First-principles data

compound	symmetry	case	method	remark	ΔE_sub [eV]
rhombohedral HfSeH₂	R3m	As_{Se}, on 1 of 16 sublattice sites	PET-OMat-S (machine-learned potential)	-	1.3
trigonal Pt₂Al₃	P-3m1	vanadium at the Al position (11-fold site), on 1 of 27 sublattice sites	GGA-PBEsol	-	1.8
NbSe2	P63/mmc	P substituting for Se (site 2 of 2), 1 in 32	HSE06+D3(BJ)	doubtful: the cells may differ in a second way, such as a distortion that only some of them made, so their differences needn't come from the stated change	1.3
Si-III	-	substitutional vanadium, on 1 of 64 sublattice sites	rMS-RPBEl	doubtful: it includes the strain energy of another functional's geometry	1.5
orthorhombic Sr₂HfPt₄Ge₃	C222	Au_{Pt} (site 1 of 3), on 1 of 12 sublattice sites	SevenNet-l3i5 (machine-learned potential)	-	0.7
tetragonal K₂HF	P4/mmm	Ba_{K} (next to 4 F and 2 H), on 1 of 16 sublattice sites	DFT-LDA	doubtful: it includes the strain energy of another functional's geometry	0.8
cubic Hf₂RuRh	Fm-3m	Ag_{Rh}, on 1 of 8 sublattice sites	r²SCAN	-	2.1
tetragonal Ti₅RhPd₄	P4/mmm	Hf_{Ti} (site 3 of 3), on 1 of 20 sublattice sites	r2SCAN+SOC	doubtful: it includes the strain energy of another functional's geometry	0.1
scheelite-type ScVO4	I41/a	Ni substituting for V, 1 in 4	HSE	doubtful: it includes the strain energy of another functional's geometry	9.7
tetragonal B₃As₂Sb	I-4m2	Si_{As}, on 1 of 10 sublattice sites	MACE-MPA-0 (machine-learned potential)	-	0.5
Hf3Te2	I4/mmm	In substituting for Hf (10-fold site), 1 in 15	r2SCAN+rVV10	-	1.0
tetragonal ordered AlAs₀.₇₅Sb₀.₂₅	I-42m	S_{As} (site 1 of 2), on 1 of 15 sublattice sites	SevenNet-0 (machine-learned potential)	-	-0.5
rhombohedral Ga₂AlAs₃	R3	Si_{Al} (site 1 of 2), on 1 of 8 sublattice sites	HSE	doubtful	2.3
BaIrCu	C2/m	Ca substituting for Ba, 1 in 12	GGA-PBEsol	-	-0.1
CaPdF4	I4/mcm	Sr substituting for Ca, 1 in 4	HSE	doubtful: it includes the strain energy of another functional's geometry	-0.1
tetragonal ZrCoSi	P4/nmm	Al_{Si}, on 1 of 8 sublattice sites	r²SCAN	-	1.4